Computed values

r2SCAN meta-GGA gives CuAl2-type FeGe$_{2}$ (remark: without LO-TO splitting) a highest optical phonon frequency at Γ of 308 1/cm.
HSE06 hybrid DFT gives Mg$_{2}$ScPd$_{2}$ (space group C2/m, monoclinic) (+0.8% uniaxial strain along [001]) a wavenumber of the lowest-lying optical phonon at the Brillouin zone centre (negative if imaginary) of 84.39 1/cm.
HSE06 hybrid DFT predicts that Cu$_{2}$MoBr$_{6}$ (space group R$\bar{3}$, rhombohedral) has a maximum spin magnetic moment on a single atom of 1.799 μ_B.
r2SCAN+SOC gives FrPbF$_{3}$ (space group R3c, rhombohedral) a ΔE$_{f}$ of -2.61 eV/atom.
GW (G₀W₀@HSE06) gives K$_{2}$CdSiO$_{4}$ (space group I$\bar{4}$, tetragonal) a calculated band-gap energy of 5.52 eV.
DFT (PBEsol) predicts that AgCdInSe$_{3}$ (space group Cm, monoclinic) has an arithmetic mean of the Voigt and Reuss shear moduli of 14.30 GPa, a polycrystalline Young's modulus (Hill) of 39.35 GPa, a ν (Hill average) of 0.376, a polycrystalline longitudinal elastic wave velocity v$_{l}$ of 3.540 km s⁻¹, a transverse acoustic velocity v$_{T}$ in polycrystalline form of 1.579 km s⁻¹ and a θ$_{D}$^el of 175.5 K.
HSE06 hybrid DFT gives Hf4RhCd (space group P4/mmm) a calculated band-gap energy of 0.00 eV.
AK13 gives Mg$_{5}$NiO$_{6}$ (space group C2/m, monoclinic) a maximum spin magnetic moment on a single atom of 1.635 μ_B.
CAM-B3LYP gives delafossite CuAlO2 (space group R-3m) a calculated E$_{g}$ (direct) of 7.186 eV.
r2SCAN+D3(BJ) predicts that BTe (space group R$\bar{3}$m, rhombohedral) has a ΔE$_{f}$ of 0.13 eV/atom.
r2SCAN meta-GGA gives Ni$_{6}$HfAl (space group P$\bar{6}$m2, hexagonal) a ΔE$_{f}$ of -0.39 eV/atom.
DFT-LDA predicts that Rh$_{3}$Zn$_{2}$Sb (space group P$\bar{3}$m1, trigonal) (+1% uniaxial strain along [11-20]) has a calculated band-gap energy of 0.00 eV.
DFT (PBEsol) predicts that NaGaO2 (space group R-3m) (+1% biaxial strain in the (0001) plane) has a static dielectric constant of 11.4.
DFT (PBEsol) predicts that Ba$_{2}$H$_{3}$Cl (space group P$\bar{3}$m1, trigonal) has a cell volume per atom of 19.6 A^3/atom.
rVV10 gives Mo$_{3}$S$_{3}$Se$_{2}$Te (space group P3m1, trigonal) a cell volume per atom of 20.6 A^3/atom.
DFT (PBEsol) predicts that ZnLaSn (space group I4/mmm, tetragonal) has a bulk resistivity at room temperature of 95.4 μΩ·cm.